Calculated properties

Crystal & Space group & Case & Method & Remark & Result \\
\hline
a-GaZnO (Ga:Zn = 1:1) & - & Zn atom (neighbours O at 1.98, 1.98, 2.00, 2.15 and 2.25 Å; nearest metal Zn at 2.77 Å), pristine structure from quench run 4 & r2SCAN ΔSCF & not checked against measurements; a learned potential made the glass & Zn 2p binding energy relative to the average for zinc in the defect-free film -0.23 eV \\
bare (110) face of GaAs & - & surface As atom (bonded to 3 Ga, and to F of the adsorbate; 0.4 Å below the adsorbate-free surface's top heavy atom) beside reacted XeF2 (split into Xe (with no bond to the surface), F (on Ga) and F (on As)), surface coverage 0.74 nm⁻² & r2SCAN on r2SCAN+rVV10 geometries & other products may be lower & ground-state q$_{Bader}$(As) 0.13 e; Bader charge of As with the core hole (hole charge included) 0.08 e \\
alpha-NbO2 & I41/a & interstitial Cl & r²SCAN & the guest may have taken a host atom's site; this charge state isn't settled & distance between Cl and its nearest neighbor Nb in the +7 charge state 2.42 Å \\
monoclinic ZrO2 & P21/c & Mg on Zr's site next to a vacancy of O, charge -1, spin 1/2, on the O site with 3 Zr at a mean 2.09 Å, about C1 symmetry, nucleus: Zr with 6 O at 2.05 to 2.26 Å, 3.43 Å from the atom with the most spin & PBEsol on HSE06 geometries & hardly checked against measurements for such a metal; much of the isotropic part may be the PAW potential's error; the isotropic part is numerically unsure by about 3 MHz; the orbital term is left out, and may be large; the isotropic part lacks core polarization & isotropic hyperfine parameter a for zirconium-91 -57.2 MHz \\
fluorinated monoclinic HfO2(-111), with 18.3 F per nm² & - & surface Hf atom (bonded to 3 O and 4 F, and to C of the adsorbate; 2.2 Å below the adsorbate-free surface's top heavy atom) beside intact adsorbed InMe3, coverage 0.76 per nm² & HSE06 ΔSCF on r2SCAN+rVV10 geometries & its lab check passed, but had no case like this; the surface is metastable, as it has a lower form; partly dissociated, with a bond stretched by over 18%; at best metastable, as a reacted form is lower; a bond of the surface opens; less sure for a transition metal in a compound & ΔBE(Hf 4f7/2) vs. the substrate peak 0.45 eV \\
surface-bound AlCl on the mixed Al/Ru-terminated (110) plane of RuAl & - & supercell area of 1.01 nm² & rev-vdW-DF2 & at best metastable in rev-vdW-DF2; a forced packing, past saturation & work function at an adsorbate density of 12.8 nm⁻² 5.65 eV \\
bilayer of GaSe-type Ga2SSe (Se-Ga-Ga-S from the bottom) on SnS2 in AbC BccB stacking & - & anion positions in capital letters, lowest plane first, strained to remove the lattice mismatch & LDA & not checked against measurements & calculated energy gap 0.6 eV \\
(101)-oriented alpha-cristobalite SiO$_2$ with 4.9 Q3 Si-OH surface sites per nm² & - & band of the Si-O stretch of OH bonded to Si (the 3rd highest in wavenumber of 3 such; one mode per cell) at the reacting site after the step O-H* + Si(nPr)(OMe)3 → O-Si(OMe)3* + C3H8, 1.6 nm² surface cell & r2SCAN+rVV10 & not checked against measurements; the product may have lower forms & integrated IR absorption intensity per cell, polarised along the surface normal 21 km/mol \\
Ir(111)-(2×2) with 0.25 ML of O in fcc sites & - & N atom (bonded to 2 C and Ta; N-C 1.40 to 1.46 Å, N-Ta 2.07 Å; one of 3 alike) of intact adsorbed Ta(NMe2)5, surface coverage 0.98 nm⁻² & PBEsol ΔSCF on r2SCAN+rVV10 geometries & not checked against measurements; at best metastable, as a reacted form is lower & core-level N 1s binding-energy shift (relative to N bonded to 2 C and Ta in gaseous Ta(NMe2)5, a mean over 3 such atoms, after adding the adsorbate-free surface's work function) 0.55 eV \\
layer of atomic N on the Si-terminated hexagonal MoSi2(10-11) surface & - & N coverage of 5.6 atoms/nm² & rev-vdW-DF2 & this method missed its lab check on pure metals; the layer reconstructs the surface, and other reconstructions may be lower; metastable, as a structure with another adatom moved lies lower & E$_{ads}$ per N atom vs. gas-phase NH$_3$ − (3/2) H$_2$, negative when exothermic 0.06 eV \\
sublimation 1/4 Ag4(C6H14PSSe)4(s) → AgC6H14PSSe(g) (C6H14PSSe has SMILES CC(C)P(=S)([Se-])C(C)C) & - & P21/c molecular crystal, primitive cell of 4 formula units, disorder represented by an ordered model & r2SCAN+rVV10//rev-vdW-DF2 & the same calculation in rev-vdW-DF2 missed its lab check on differences between like compounds & sublimation energy excluding zero-point and thermal contributions 237.9 kJ mol⁻¹; sublimation enthalpy at 298 K from the static energy with a −2RT correction 233.0 kJ mol⁻¹ \\
Zn diffusion along the coincidence interface of Cu(111) with Ti(0001) & - & matched at 4:3 surface cells, rotated by 30°, Ti strained by -0.6% and -0.6% & RPBE & the same calculation in r2SCAN missed its lab check; an idealized interface & E$_a$ along [$\bar{1}$01], with any defect formation energy included 1.28 eV; E$_a$ along [1$\bar{2}$1], with any defect formation energy included 1.28 eV \\
cation–anion codoped Pca2₁ Hf$_{0.5}$Zr$_{0.5}$O$_2$ (Al on 6.25% of cation sites, Cl on 3.12% of anion sites) & - & σ = 0, single SQS configuration, Hf$_{15}$Zr$_{15}$Al$_2$O$_{62}$Cl$_2$ & LDA & not checked against measurements; uncertain, as one strain is very soft & Hill average of the bulk modulus, K$_H$ 203 GPa; Hill shear modulus, G$_H$ 103 GPa \\
amorphous In-Ga-Zn oxide (In:Ga:Zn = 3:1:1) & - & O atom (bonded to 2 In, 1 Ga and 1 Zn; 3.99 Å from the defect) at interstitial H (charge -1; as a hydroxyl; nearest metals In at 2.7 Å, In at 2.7 Å, In at 2.7 Å, In at 2.8 Å and Ga at 3.1 Å) & r²SCAN & not checked against measurements; a learned potential made the glass; metals trap two of the electrons, and in HSE06 such forms are almost never as stable as charge +1; includes a lasting rearrangement of the glass; without the cell's charged background, about 0.2 eV higher per unit of positive charge; with the core hole its sign may differ & initial-state chemical shift of the O 1s binding energy from its mean in the defect-free film 0.45 eV; initial-state ΔBE(O 1s) vs. the same atom without the defect 0.13 eV \\
aqueous cleavage of the Si-N bond of Si(OPO(OH)2)(OH)2-NHSiH3 (a cluster model of nitride in phosphoric acid) by HF with H3PO4 & - & associative mechanism, not the lowest pathway located, 3 additional explicit waters, preformed etchant complex at 1 mol/L & ωB97M-V/SMD//B3LYP-D4 & this method missed its lab check; ωB97M-V's Si-N barriers are far below those from measured etch rates & free energy of activation ΔG$_{act}$ (25 °C, max. rise from reactants or any prior minimum) 31.3 kJ mol⁻¹ \\
c-Si & - & N on a lattice site neighboring Al on a lattice site, M$_{tot}$ = 0 μ_B at q = 0, M$_{tot}$ = 1 μ_B at q = -1 & r²SCAN & such barriers missed their lab check, and real ones can be far lower & classical e⁻ capture barrier (CCD curve crossing, q$_{initial}$ = 0) 0.15 eV \\
HfO2/SiO2 on Si0.75Ge0.25(001) strained to Si & - & Si atom (bonded to 1 H at 1.49 Å, 1 O at 1.68 Å, 1 Si at 2.34 Å and 1 Ge at 2.42 Å; bonded to the added H; 0.3 Å into the Si0.75Ge0.25 from the Si0.75Ge0.25/SiO2 interface at the channel's upper face) at an O vacancy with added H and OH (charge 0; 0.2 Å into the amorphous SiO2 from the Si0.75Ge0.25/SiO2 interface at the channel's upper face) in a stack & r2SCAN ΔSCF on HSE06 geometries & atoms' shifts narrowly missed their lab check; one small model of the interface; the alloy is an ordered stand-in; the frozen core made Si's shifts 12% too large in test molecules & Si 2p core-level shift relative to the mean binding energy inside defect-free Si$_{0.75}$Ge$_{0.25}$ 1.26 eV \\
LaF3(0001) & - & ligand transfer F* + Al(C2H5)3 → C2H5* + AlF(C2H5)2, which hands C2H5 to a top La atom (originally bonded to 9 F), 1.33 nm² cell & HSE06-D3(BJ)//r2SCAN+rVV10 & r2SCAN+rVV10 missed its lab check on barriers; a higher saddle may lie on the way; a lower path may exist & forward activation barrier starting from the adsorbed reactant 1.63 eV; E$_{TS}$ − E$_{separated}$ reactants -0.15 eV; reverse barrier from the adsorbed products 0.44 eV; largest cumulative energy rise from any state to a later one on the reaction and desorption pathway 2.59 eV \\
non-crystalline Ga$_2$O$_3$ & - & Ga atom (neighbours O at 1.82, 1.83, 1.87 and 1.88 Å; nearest metal Ga at 2.99 Å; 4.13 Å from the defect) at an O vacancy with one H 3.0 Å away (charge 0; as H on metal; the missing O was bonded to 3 Ga; the metals nearest to the vacant site are Ga at 1.2 Å, Ga at 1.8 Å, Ga at 2.5 Å, Ga at 3.1 Å and Ga at 3.2 Å) & LAK on r2SCAN geometries & not checked against measurements; a learned potential made the glass; the isotropic part lacks core polarization; this form is never the stable one in HSE06 & ⁶⁹Ga Fermi-contact hyperfine constant 36.2 MHz; principal hyperfine parameter A$_{ii}$(⁶⁹Ga), smallest by absolute value 34.2 MHz; ⁶⁹Ga hyperfine principal value (intermediate in magnitude) 35.0 MHz; ⁶⁹Ga HFC tensor principal value of greatest magnitude 39.5 MHz \\
a-GaZnO (Ga:Zn = 1:2) & - & O atom (bonded to 1 Ga and 3 Zn; 3.07 Å from the defect) at an O vacancy holding one H (charge -1; as H on metal; the missing O was bonded to 4 Zn; nearest metals Zn at 1.7 Å, Zn at 2.0 Å, Zn at 2.3 Å, Zn at 2.7 Å and Zn at 3.3 Å) & LAK on r2SCAN geometries & such values missed their lab check; a learned potential made the glass; it may ionize in a larger cell; metals trap two of the electrons, and in HSE06 such forms are almost never as stable as charge +1; includes a lasting rearrangement of the glass & C_Q (e²qQ/h) of ¹⁷O 1.68 MHz \\
gaseous Al(OH)(Me-amd)2 & - & name: bis(N,N'-dimethylacetamidinato)(hydroxo)aluminium & binary-encounter-Bethe (BEB) theory on Hartree-Fock orbitals with an ωB97M-V threshold & not checked against measurements & Maxwellian-averaged ionization rate coefficient at an electron temperature of 2 eV 1.3e-15 m³/s; Maxwellian-averaged ionization rate coefficient at an electron temperature of 3 eV 7.8e-15 m³/s; Maxwellian-averaged ionization rate coefficient at an electron temperature of 5 eV 4.3e-14 m³/s; Maxwellian-averaged ionization rate coefficient at an electron temperature of 10 eV 2.2e-13 m³/s \\
amorphous In-Ga-Zn oxide (In:Ga:Zn = 5:1:6) & - & H atom (neighbours Zn at 1.72 Å (which has 3 O), Zn at 1.79 Å (3 O); nearest O at 2.59 and 2.70 Å) at an O vacancy holding one H (charge 0; as H on metal; the missing O was bonded to 1 In, 1 Ga and 2 Zn; nearest metals Ga at 1.6 Å, In at 2.0 Å, Zn at 2.6 Å, Zn at 2.7 Å and Zn at 2.7 Å) & HSE06 on r2SCAN geometries & not checked against measurements; a learned potential made the glass; it may ionize in a larger cell; this form is never the stable one in HSE06 & isotropic ¹H HFCC 99 MHz; principal hyperfine parameter A$_{ii}$ of ¹H (smallest in magnitude) 94.0 MHz; ¹H hyperfine coupling tensor principal component (intermediate in magnitude) 96.0 MHz; A$_{max}$(¹H) (hyperfine principal value of largest magnitude) 107 MHz \\
unpassivated (10$\bar{1}$0) face of wurtzite ZnO & - & ordered monolayer of the carboxylic acid C13H26O2 (R-COOH → RCOO* + H*, R = dodecyl, H* on a surface anion), surface density 3.98 molecules per nm², 2 in each cell & rev-vdW-DF2 & this kind of calculation missed its lab check; such tilts were far too large & average tail tilt angle from the surface normal 46.5 deg \\
wurtzite AlN & - & Li-for-Al substitution neighboring a Ga-for-Al substitution, charge +1, spin 3/2, about Cs symmetry, nucleus: N with 2 Al at 1.89 Å, 1 Ga at 1.96 Å and 1 Li at 2.08 Å, 3.48 Å from the atom with the most spin & r2SCAN on HSE06 geometries & - & ¹⁴N NQCC 4.43 MHz; ∫(ρ↑ − ρ↓) dV over the atom's Voronoi cell 0.649 electrons \\